Calculated properties

PBEsol ΔSCF on r2SCAN+rVV10 geometries run on clean Ru(0001), surface Ru atom (bonded to H and 9 Ru; level with the adsorbate-free surface's top heavy atom) beside reacted RuCpEt(CO)2 (split into C8H10ORu (on Ru) and CO (on Ru)), coverage 0.99 × 10¹⁴ cm⁻² (remark: its lab check passed, but had no case like this; other products may be lower) finished: EB(Ru 3d5/2) (EF = 0, calibrated to one experimental line) = 279.72 eV, EB(Ru 3d5/2) − EB(substrate Ru 3d5/2) = -0.27 eV